Q: What does r²SCAN give for Zn3Pt12Fe (P4/mmm, no. 123)?
A: The mean atoms-in-molecules (AIM) basin volume for Fe is 9.4 Å³, the mean atoms-in-molecules (AIM) basin volume for Pt is 16.4 Å³ and the mean atoms-in-molecules (AIM) basin volume for Zn is 9.7 Å³.

Task: estimate the r2SCAN+U result for K2NiWO10P2 (P41212, no. 92).
Answer: mean atoms-in-molecules (AIM) basin volume for K 19.7 Å³, mean atoms-in-molecules (AIM) basin volume for Ni 8.8 Å³, mean atoms-in-molecules (AIM) basin volume for W 8.8 Å³, mean atoms-in-molecules (AIM) basin volume for P 2.8 Å³ and mean atoms-in-molecules (AIM) basin volume for O 15.3 Å³

Q: What does r²SCAN give for MnY2Ge3 (Pmm2, no. 25)?
A: The mean atoms-in-molecules (AIM) basin volume for Y is 16.6 Å³, the mean atoms-in-molecules (AIM) basin volume for Mn is 18.8 Å³ and the mean atoms-in-molecules (AIM) basin volume for Ge is 24.5 Å³.

Q: What does r²SCAN give for Fe2MnY2 (Pmmn, no. 59)?
A: The mean atoms-in-molecules (AIM) basin volume for Y is 17.2 Å³, the mean atoms-in-molecules (AIM) basin volume for Mn is 20.8 Å³ and the mean atoms-in-molecules (AIM) basin volume for Fe is 22.1 Å³.

Q: What does r²SCAN give for BiIrY (P-62m, no. 189)?
A: The mean atoms-in-molecules (AIM) basin volume for Y is 15.2 Å³, the mean atoms-in-molecules (AIM) basin volume for Ir is 26.8 Å³ and the mean atoms-in-molecules (AIM) basin volume for Bi is 25.2 Å³.

Q: What does r²SCAN give for RbSeF6 (R-3m, no. 166)?
A: The mean atoms-in-molecules (AIM) basin volume for Rb is 25.4 Å³, the mean atoms-in-molecules (AIM) basin volume for Se is 7.4 Å³ and the mean atoms-in-molecules (AIM) basin volume for F is 16.0 Å³.

Task: estimate the r²SCAN result for Sc2OsRh (Fm-3m).
Answer: mean atoms-in-molecules (AIM) basin volume for Sc 9.8 Å³, mean atoms-in-molecules (AIM) basin volume for Os 24.9 Å³ and mean atoms-in-molecules (AIM) basin volume for Rh 21.4 Å³

Task: estimate the r2SCAN+rVV10 result for ZnPo (F-43m, no. 216).
Answer: mean atoms-in-molecules (AIM) basin volume for Zn 18.8 Å³ and mean atoms-in-molecules (AIM) basin volume for Po 43.3 Å³

Task: estimate the r2SCAN+rVV10 result for TlGeSbSe3 (P21/m, no. 11).
Answer: mean atoms-in-molecules (AIM) basin volume for Tl 30.2 Å³, mean atoms-in-molecules (AIM) basin volume for Ge 18.9 Å³, mean atoms-in-molecules (AIM) basin volume for Sb 21.2 Å³ and mean atoms-in-molecules (AIM) basin volume for Se 31.5 Å³

Q: What does r2SCAN+rVV10 give for beta-AgI (P63mc)?
A: The mean atoms-in-molecules (AIM) basin volume for Ag is 25.2 Å³ and the mean atoms-in-molecules (AIM) basin volume for I is 43.3 Å³.

Task: estimate the r²SCAN result for Ga2AgIr2MnTi2 (P-4m2, no. 115).
Answer: mean atoms-in-molecules (AIM) basin volume for Ti 9.6 Å³, mean atoms-in-molecules (AIM) basin volume for Mn 12.5 Å³, mean atoms-in-molecules (AIM) basin volume for Ir 22.2 Å³, mean atoms-in-molecules (AIM) basin volume for Ag 16.0 Å³ and mean atoms-in-molecules (AIM) basin volume for Ga 12.9 Å³

Q: What does r2SCAN+rVV10 give for SnNaSbTe3 (P3m1, no. 156)?
A: The mean atoms-in-molecules (AIM) basin volume for Na is 10.3 Å³, the mean atoms-in-molecules (AIM) basin volume for Sn is 25.7 Å³, the mean atoms-in-molecules (AIM) basin volume for Sb is 25.6 Å³ and the mean atoms-in-molecules (AIM) basin volume for Te is 42.4 Å³.

Task: estimate the r²SCAN result for Ag2Au5 (C2/c).
Answer: mean atoms-in-molecules (AIM) basin volume for Ag 15.5 Å³ and mean atoms-in-molecules (AIM) basin volume for Au 18.3 Å³

Q: What does r²SCAN give for Nb6TaTi (Amm2, no. 38)?
A: The mean atoms-in-molecules (AIM) basin volume for Ti is 11.9 Å³, the mean atoms-in-molecules (AIM) basin volume for Ta is 20.0 Å³ and the mean atoms-in-molecules (AIM) basin volume for Nb is 18.6 Å³.

Task: estimate the r2SCAN+U result for MoTaRa2O6 (Fm-3m, no. 225).
Answer: mean atoms-in-molecules (AIM) basin volume for Ra 23.7 Å³, mean atoms-in-molecules (AIM) basin volume for Ta 9.0 Å³, mean atoms-in-molecules (AIM) basin volume for Mo 12.2 Å³ and mean atoms-in-molecules (AIM) basin volume for O 12.6 Å³

Q: What does r²SCAN give for Sr3Au2Si4 (C2/m)?
A: The mean atoms-in-molecules (AIM) basin volume for Sr is 19.3 Å³, the mean atoms-in-molecules (AIM) basin volume for Au is 30.7 Å³ and the mean atoms-in-molecules (AIM) basin volume for Si is 24.2 Å³.